Computed values

crystal  space group  case  functional  remark  result
ScRuPtSn  I-4m2  antimony-on-tin substitution, sublattice concentration 1/8  r2SCAN meta-GGA  -  substitution energy 0.28 eV
YAu8Al2  C2/m  -  r2SCAN+SOC  -  density of states N(E) averaged over approximately E_F ± 0.4 eV 0.274 states/eV per atom
Nb3Cu2Al4  C2/m  -  DFT (PBEsol)  -  cell volume per atom 15.2 A^3/atom
YCuP  P-6m2  (11-20) surface, 11.7 Å film  HSE06 hybrid DFT  doubtful  density of states N(E) averaged over approximately E_F ± 0.2 eV 0.459 states/eV per atom
Sr3Ca5  Cmmm  -  r2SCAN meta-GGA  -  density of states N(E) averaged over approximately E_F ± 0.4 eV 1.125 states/eV per atom
double perovskite La2NiRuO6(010)  -  t_film = 5.6 Å  r2SCAN+rVV10  -  ionization potential 4.52 eV
Fe3Sn  P63/mmc  (10-10) surface, 9.3 Å film  HSE06 hybrid DFT  -  net magnetization 2.08 μB per atom
Ge3Si8C  Cm  neutral germanium vacancy (next to 1 C), 36-atom supercell, referenced to the pure elements  PET-MAD-S 1.6 (machine-learned potential)  -  E_f 1.22 eV
NaSrLaBr6  P3  neutral hydrogen interstitial, 27-atom supercell  r2SCAN+D3(BJ)  -  net spin magnetic moment per cell 1 μ_B; largest on-site spin moment 0.583 μ_B
Nb2Rh3Zn  P4/mmm  -  r2SCAN+SOC  -  density of states N(E) averaged over approximately E_F ± 0.2 eV 0.773 states/eV per atom
MoIr8  -  (100) film, ≈8-Å-thick layer, film plane {110} in the underlying cubic frame, outermost Ir exchanged for Pd  r2SCAN meta-GGA  -  calculated band-gap energy 0.00 eV
Zn2Si3O8  C2/m  neutral interstitial silicon, 39-atom supercell, referenced to the pure elements  r2SCAN+rVV10  -  E_f 2.17 eV
Sn4Hg2Se2STe3  Pm  -  PBE0-1/3  -  calculated band-gap energy 1.82 eV
MgScRhIn3  Pmma  tantalum-on-scandium substitution, sublattice concentration 1/4  r2SCAN meta-GGA  -  density of states N(E) averaged over approximately E_F ± 0.4 eV 0.403 states/eV per atom
MgGeP2  P-4m2  Sb substituting for P, 1 in 16  r2SCAN meta-GGA  -  cell parameter a 3.879 Å; length of lattice vector c 5.951 Å; mean dopant–neighbour distance over the 4 closest atoms 2.661 Å; atomic volume change ΔΩ/Ω_0 2.271 %
BaLaCuO4  I4mm  -  r2SCAN+SOC  -  density of states N(E) averaged over approximately E_F ± 0.4 eV 0.259 states/eV per atom
V4Ru4Ni5(100)  I4/m  t_film = 13.8 Å  r2SCAN meta-GGA  -  mean nearest-neighbour (NN) spacing 2.392 Å; slab thickness between the outermost nuclei 12.89 Å; minimum atomic pair distance r_min 2.208 Å
MgSbTe2Br  C2/m  -  HSEsol  -  calculated band-gap energy 1.75 eV
Au3AgZn4  R-3m  -  HSE06 hybrid DFT  -  calculated band-gap energy 0.00 eV
SrCa2Te3  P-3m1  P substituting for Te (next to 6 Ca), 16.7% P  PBEsol+SOC  doubtful: the moment doesn't fit the electron count, so bands are partly filled on this k-mesh  net spin magnetic moment per cell 0.870 μ_B; largest on-site spin moment 0.255 μ_B; largest single-atom μ_orb (magnitude) 0.004 μ_B
TaTe5  Cmcm  sheet, 1 layer  r2SCAN+D3(BJ)  -  formation enthalpy -0.09 eV atom⁻¹
ZrPdIn2  P4/mmm  (110) surface, 9.1 Å film  rev-vdW-DF2  -  vacuum work function 4.33 eV
Y2Ge3(001)  Immm  t_film = 4.2 Å  DFT-LDA  -  density of states N(E) averaged over approximately E_F ± 0.2 eV 1.096 states/eV per atom
CaCu2O3  Pmmn  Bi substituting for Cu, 1 in 16  HSE06 hybrid DFT  -  density of states N(E) averaged over approximately E_F ± 0.4 eV 0.199 states/eV per atom